Calculated properties

Q: What does PBEsol give for the (10-10) surface of SrAu3 (R-3m) (12.1 Å film)?
A: The DOS near EF (about ±0.2 eV) is 0.292 states/eV per atom.

Task: estimate the GAM result for the (010) face of Nb-Rh compound NbRh (P21/m, #11) (9.1-Å-thick slab).
Answer: DOS near EF (about ±0.2 eV) 1.163 states/eV per atom

Q: What does r²SCAN+rVV10 give for the (10-10) face of Ni2Si (nickel silicide) (P-62m, #189) (11.1-Å-thick slab)?
A: The DOS near EF (about ±0.2 eV) is 0.522 states/eV per atom.

Q: What does AM05 give for the (001) surface of NiCu8 (I4/mmm) (7.1 Å film) (remark: doubtful)?
A: The DOS near EF (about ±0.2 eV) is 0.365 states/eV per atom.

Q: What does LDA give for CoNiGe (cobalt nickel germanide) (P-62m, #189)?
A: The DOS near EF (about ±0.2 eV) is 1.075 states/eV per atom.

Task: estimate the HSE12s result for the (11-20) face of Ti-W-Ru compound Ti3WRu4 (R-3m, #166) (8.6-Å-thick slab) (remark: doubtful).
Answer: DOS near EF (about ±0.2 eV) 0.486 states/eV per atom

Q: What does optB88-vdW give for MgHfIr2 (Fm-3m)?
A: The DOS near EF (about ±0.2 eV) is 0.126 states/eV per atom.

Task: estimate the PBEsol result for the (101) face of Ta-Co-Al compound TaCo4Al5 (P4/mmm, #123) (11.1-Å-thick slab).
Answer: DOS near EF (about ±0.2 eV) 0.649 states/eV per atom